1. monoclinic ytterbium oxide hydroxide: DFT (r2SCAN) bulk-to-shear modulus ratio 1.89, longitudinal acoustic velocity 5.05 km s⁻¹, transverse sound velocity 2.82 km s⁻¹, Debye sound velocity v$_{D}$ 3.14 km s⁻¹, T$_{D}$ 427 K, minimum phonon thermal conductivity 1.2 W/mK
2. Li$_{3}$AlGeO$_{5}$ (Pna2$_{1}$): DFT (r2SCAN) bulk-to-shear modulus ratio 1.65, longitudinal acoustic velocity 6.92 km s⁻¹, transverse sound velocity 4.01 km s⁻¹, Debye sound velocity v$_{D}$ 4.45 km s⁻¹, T$_{D}$ 608 K, minimum phonon thermal conductivity 1.8 W/mK
3. ScTiPt$_{2}$Cu$_{2}$Al$_{2}$ (P$\bar{4}$m2): DFT (r2SCAN) (remark: metallic, and in good metals electrons carry most of the heat) bulk-to-shear modulus ratio 3.38, longitudinal acoustic velocity 4.88 km s⁻¹, transverse sound velocity 2.25 km s⁻¹, Debye sound velocity v$_{D}$ 2.53 km s⁻¹, T$_{D}$ 307 K, minimum phonon thermal conductivity 0.86 W/mK
4. Sc$_{2}$Zn$_{3}$ (Cmcm): DFT (r2SCAN) (remark: metallic, and in good metals electrons carry most of the heat) bulk-to-shear modulus ratio 1.60, longitudinal acoustic velocity 5.33 km s⁻¹, transverse sound velocity 3.11 km s⁻¹, Debye sound velocity v$_{D}$ 3.45 km s⁻¹, T$_{D}$ 393 K, minimum phonon thermal conductivity 0.94 W/mK
5. TaNiS$_{5}$ (Cmcm): r2SCAN+rVV10 (remark: metallic, and in good metals electrons carry most of the heat) bulk-to-shear modulus ratio 2.22, longitudinal acoustic velocity 3.80 km s⁻¹, transverse sound velocity 2.02 km s⁻¹, Debye sound velocity v$_{D}$ 2.26 km s⁻¹, T$_{D}$ 254 K, minimum phonon thermal conductivity 0.62 W/mK
6. SrPd$_{3}$Al$_{5}$ (Cmcm): DFT (r2SCAN) (remark: metallic, and in good metals electrons carry most of the heat) bulk-to-shear modulus ratio 2.45, longitudinal acoustic velocity 5.26 km s⁻¹, transverse sound velocity 2.70 km s⁻¹, Debye sound velocity v$_{D}$ 3.03 km s⁻¹, T$_{D}$ 339 K, minimum phonon thermal conductivity 0.84 W/mK
7. Sr$_{4}$Nb$_{3}$O$_{10}$ (I4/mmm): DFT (r2SCAN) (remark: metallic, and in good metals electrons carry most of the heat) bulk-to-shear modulus ratio 2.11, longitudinal acoustic velocity 6.91 km s⁻¹, transverse sound velocity 3.73 km s⁻¹, Debye sound velocity v$_{D}$ 4.16 km s⁻¹, T$_{D}$ 517 K, minimum phonon thermal conductivity 1.4 W/mK
8. SrAl4S7 (Pmn21): DFT (r2SCAN) bulk-to-shear modulus ratio 1.54, longitudinal acoustic velocity 3.92 km s⁻¹, transverse sound velocity 2.32 km s⁻¹, Debye sound velocity v$_{D}$ 2.57 km s⁻¹, T$_{D}$ 268 K, minimum phonon thermal conductivity 0.59 W/mK
9. Rb$_{3}$Cr(OH)$_{6}$ (R$\bar{3}$c): r2SCAN+U bulk-to-shear modulus ratio 2.00, longitudinal acoustic velocity 3.75 km s⁻¹, transverse sound velocity 2.06 km s⁻¹, Debye sound velocity v$_{D}$ 2.29 km s⁻¹, T$_{D}$ 293 K, minimum phonon thermal conductivity 0.80 W/mK
10. painite (CaAl$_{9}$ZrO$_{15}$(BO$_{3}$)): DFT (r2SCAN) bulk-to-shear modulus ratio 1.68, longitudinal acoustic velocity 9.89 km s⁻¹, transverse sound velocity 5.70 km s⁻¹, Debye sound velocity v$_{D}$ 6.33 km s⁻¹, T$_{D}$ 897 K, minimum phonon thermal conductivity 2.7 W/mK
11. CaCu$_{2}$Al$_{5}$ (Immm): DFT (r2SCAN) (remark: metallic, and in good metals electrons carry most of the heat) bulk-to-shear modulus ratio 1.42, longitudinal acoustic velocity 6.77 km s⁻¹, transverse sound velocity 4.08 km s⁻¹, Debye sound velocity v$_{D}$ 4.51 km s⁻¹, T$_{D}$ 521 K, minimum phonon thermal conductivity 1.2 W/mK
12. magnesium molybdate (P2/c): DFT (r2SCAN) bulk-to-shear modulus ratio 3.40, longitudinal acoustic velocity 6.58 km s⁻¹, transverse sound velocity 3.03 km s⁻¹, Debye sound velocity v$_{D}$ 3.41 km s⁻¹, T$_{D}$ 441 K, minimum phonon thermal conductivity 1.3 W/mK
13. LaPt$_{3}$Si (I4mm): DFT (r2SCAN) (remark: metallic, and in good metals electrons carry most of the heat) bulk-to-shear modulus ratio 2.86, longitudinal acoustic velocity 4.22 km s⁻¹, transverse sound velocity 2.06 km s⁻¹, Debye sound velocity v$_{D}$ 2.31 km s⁻¹, T$_{D}$ 260 K, minimum phonon thermal conductivity 0.66 W/mK; vs lab value: LaPt3Si (phase not stated): Debye temperature = 255 K (calorimetric, low-temperature fit, specific heat)
14. KGaSi (P$\bar{6}$m2): DFT (r2SCAN) bulk-to-shear modulus ratio 1.34, longitudinal acoustic velocity 5.12 km s⁻¹, transverse sound velocity 3.13 km s⁻¹, Debye sound velocity v$_{D}$ 3.46 km s⁻¹, T$_{D}$ 343 K, minimum phonon thermal conductivity 0.70 W/mK
15. Rb2KAlAs2 (Ibam): r2SCAN+rVV10 bulk-to-shear modulus ratio 1.63, longitudinal acoustic velocity 3.26 km s⁻¹, transverse sound velocity 1.89 km s⁻¹, Debye sound velocity v$_{D}$ 2.10 km s⁻¹, T$_{D}$ 197 K, minimum phonon thermal conductivity 0.39 W/mK
16. C$_{8}$H$_{18}$O$_{12}$U (P$\bar{1}$): r2SCAN+rVV10 bulk-to-shear modulus ratio 1.90, longitudinal acoustic velocity 3.37 km s⁻¹, transverse sound velocity 1.87 km s⁻¹, Debye sound velocity v$_{D}$ 2.09 km s⁻¹, T$_{D}$ 296 K, minimum phonon thermal conductivity 0.90 W/mK
17. La$_{3}$Co$_{2}$Zn$_{2}$ (C2/m): DFT (r2SCAN) (remark: metallic, and in good metals electrons carry most of the heat) bulk-to-shear modulus ratio 3.26, longitudinal acoustic velocity 3.35 km s⁻¹, transverse sound velocity 1.56 km s⁻¹, Debye sound velocity v$_{D}$ 1.76 km s⁻¹, T$_{D}$ 182 K, minimum phonon thermal conductivity 0.43 W/mK
18. MgRhZn2 (P4/mmm): DFT (r2SCAN) (remark: metallic, and in good metals electrons carry most of the heat) bulk-to-shear modulus ratio 2.53, longitudinal acoustic velocity 4.94 km s⁻¹, transverse sound velocity 2.52 km s⁻¹, Debye sound velocity v$_{D}$ 2.82 km s⁻¹, T$_{D}$ 345 K, minimum phonon thermal conductivity 0.94 W/mK
19. Be(NH$_{3}$)$_{2}$F$_{2}$ (P2$_{1}$/c): r2SCAN+rVV10 bulk-to-shear modulus ratio 2.55, longitudinal acoustic velocity 4.90 km s⁻¹, transverse sound velocity 2.49 km s⁻¹, Debye sound velocity v$_{D}$ 2.79 km s⁻¹, T$_{D}$ 426 K, minimum phonon thermal conductivity 1.4 W/mK
20. Y$_{4}$Pt (I4/m): DFT (r2SCAN) (remark: metallic, and in good metals electrons carry most of the heat) bulk-to-shear modulus ratio 2.36, longitudinal acoustic velocity 3.62 km s⁻¹, transverse sound velocity 1.88 km s⁻¹, Debye sound velocity v$_{D}$ 2.11 km s⁻¹, T$_{D}$ 205 K, minimum phonon thermal conductivity 0.44 W/mK
21. AgBi$_{2}$RuO$_{8}$ (Cmmm): DFT (r2SCAN) (remark: metallic, and in good metals electrons carry most of the heat) bulk-to-shear modulus ratio 2.69, longitudinal acoustic velocity 5.24 km s⁻¹, transverse sound velocity 2.61 km s⁻¹, Debye sound velocity v$_{D}$ 2.93 km s⁻¹, T$_{D}$ 371 K, minimum phonon thermal conductivity 1.1 W/mK
22. elpasolite Na$_{2}$LiAlH$_{6}$: DFT (r2SCAN) bulk-to-shear modulus ratio 1.18, longitudinal acoustic velocity 7.31 km s⁻¹, transverse sound velocity 4.61 km s⁻¹, Debye sound velocity v$_{D}$ 5.07 km s⁻¹, T$_{D}$ 708 K, minimum phonon thermal conductivity 2.0 W/mK
23. Zr$_{2}$PtAl$_{3}$ (R$\bar{3}$m): DFT (r2SCAN) (remark: metallic, and in good metals electrons carry most of the heat) bulk-to-shear modulus ratio 1.56, longitudinal acoustic velocity 6.07 km s⁻¹, transverse sound velocity 3.57 km s⁻¹, Debye sound velocity v$_{D}$ 3.96 km s⁻¹, T$_{D}$ 456 K, minimum phonon thermal conductivity 1.1 W/mK
24. Ta4NiP (I422): DFT (r2SCAN) (remark: metallic, and in good metals electrons carry most of the heat) bulk-to-shear modulus ratio 1.67, longitudinal acoustic velocity 5.46 km s⁻¹, transverse sound velocity 3.15 km s⁻¹, Debye sound velocity v$_{D}$ 3.50 km s⁻¹, T$_{D}$ 418 K, minimum phonon thermal conductivity 1.1 W/mK